First-principles data

Formula & Case & Method & Remark & Result \\
\hline
an isolated pair of neutral Ca and Au atoms & lowest electronic state found, head-on collision, by centre-of-mass energy & scalar-relativistic PBE0 & not checked against measurements & classical turning point at 1 eV 1.937 Å; classical turning point at 3 eV 1.827 Å; classical turning point at 10 eV 1.618 Å; classical turning point at 30 eV 1.376 Å; classical turning point at 100 eV 1.100 Å; classical turning point at 300 eV 0.862 Å \\
O2 Si1 & O knock-on, α-quartz structure, bonded to 2 Si, 180-atom cell at 0 K, kicked along [1 -0.75 -0.25 0.2], 66° from pointing at a bonded neighbour, on a line that passes 1.4 Å from the O atom 3.0 Å ahead, one trajectory after a recoil of 17.2 eV & RPBE on r2SCAN geometries & not checked against measurements; may be off, as a trajectory didn't conserve energy well & trajectory's peak potential energy above that of the defect-free crystal 12.82 eV \\
the aqueous equilibrium [Zn(H3SiO4)(H2O)5]⁺ ⇌ [Zn(H3SiO4)(OH)(H2O)4] + H⁺ & ligand, in any protonation state: silicate & DLPNO-CCSD(T)/CBS//B3LYP-D4 plus ωB97M-V/SMD solvation with no outer waters and a literature proton hydration energy & the same calculation in ωB97M-V/SMD missed its lab check; the method's mean absolute error on like measurements is 4.4 log units & acidity constant pK_a at 25 °C 10.4 \\
Rh(CH2CHCH2)3(g) + 29/3 O2(g) → Rh(s) + 9 CO2(g) + 37/6 H2(g) + 4/3 H2O(g) & - & rev-vdW-DF2 & this method missed its lab check, putting depositions too far uphill & electronic energy change of the reaction, ΔE -39.48 eV; Gibbs free energy change at 200 °C for gaseous reactants and products each at 1 bar -43.37 eV; Gibbs free energy change at 300 °C for gaseous reactants and products each at 1 bar -44.02 eV; Gibbs free energy change at 400 °C for gaseous reactants and products each at 1 bar -44.68 eV \\
ZrO2:(Ta,N) in the polar Pca2₁ phase, 12.5% cation-site Ta and 6.25% anion-site N & stress-free, one quasi-random Zr28Ta4O60N4 cell, single domain, axis 1 the long one and 3 along the polarization as counted from fluorite & PBEsol & not checked against measurements & elastic stiffness C11 372 GPa; elastic stiffness C22 386 GPa; elastic stiffness C33 383 GPa; elastic stiffness C23 133 GPa; elastic stiffness C13 115 GPa; elastic stiffness C12 145 GPa \\
non-crystalline In–Ga–Zn oxide with [In]:[Ga]:[Zn] = 1:3:2 & O atom (bonded to 3 Ga and 1 Zn at 1.88 to 2.22 Å), defect-free, quenched sample 2 & r2SCAN with semicore states & such values missed their lab check; a learned potential made the glass & ¹⁷O NMR quadrupolar coupling parameter C_Q -2.97 MHz \\
gaseous GeEtCl3 & name: trichloro(ethyl)germane & ωB97M-V//ωB97X-D3(BJ) & - & Cl 3p component of the MO hosting the attached electron after geometry relaxation of the anion 40 %; Ge 4s component of the MO hosting the attached electron after geometry relaxation of the anion 25 %; Ge 4p component of the MO hosting the attached electron after geometry relaxation of the anion 23 %; C 2p component of the MO hosting the attached electron after geometry relaxation of the anion 5 %; √⟨r²⟩ of the excess-electron orbital at the anion's equilibrium structure 2.2 Å \\
transition state 2 for aqueous-phase rupture of the Si–N bond by H₂O with H3PO4 assistance in a SiH(OH)2-NHSiH3 cluster representing silicon nitride & 3 further explicit waters, etchant at 1 mol/L, associative path; at this point: H transfer & ωB97M-V/SMD//B3LYP-D4 & - & Wiberg bond index of the Si–N bond to the leaving group 0.40; IAO net charge q(Si) of the central atom 1.60 e; IAO partial charge of the leaving nitrogen atom -0.94 e \\
gas-phase reaction Rh(allyl)(chd) + H2 → RhH(chd) + propene & chd: 1,3-cyclohexadiene & transition-state theory on PBE0-D3(BJ) & not checked against measurements; a lower saddle may have been missed; oxidative addition wasn't searched & log10 of the rate per molecule in s⁻¹ at a co-reactant partial pressure of 100 Pa and 200 °C -12.8; log10 of the rate per molecule in s⁻¹ at a co-reactant partial pressure of 100 Pa and 300 °C -9.9; log10 of the rate per molecule in s⁻¹ at a co-reactant partial pressure of 100 Pa and 400 °C -7.8 \\
adsorbed layer of H atoms on Ni/Si-terminated NiSi(111) & 1.16 nm² cell & rev-vdW-DF2 & not checked against measurements; the surface itself rearranges & mean energy of formation per adsorbate from H2(g) at 10.4 per nm² -0.22 eV; mean energy of formation per adsorbate from H2(g) at 23.3 per nm² 0.08 eV \\
γ-SrRh2As2 & r2SCAN structure & r2SCAN & - & (ρ₀λ)_a, constant mean free path 14.0 ×10⁻¹⁶ Ω m²; resistivity–mean free path product for transport along c, constant-λ approximation 16.7 ×10⁻¹⁶ Ω m²; ρ×λ figure of merit (constant mean free path, from the isotropic average of the conductivity tensor) 14.8 ×10⁻¹⁶ Ω m² \\
peroxo defect of charge +2 arising from hole self-trapping in noncrystalline In-Ga oxide (In:Ga molar ratio 1:5) & on atoms within a few Å of an O site at the top of the valence band, originally bonded to Ga at 1.77 Å, Ga at 1.81 Å, Fermi level at the conduction band minimum, against the perfect film & r2SCAN & a learned potential made the glass; not checked against measurements, and a related check on crystals missed; one site in one model; the holes would rather be in the valence band & energy required to form the defect in charge state +2 3.51 eV \\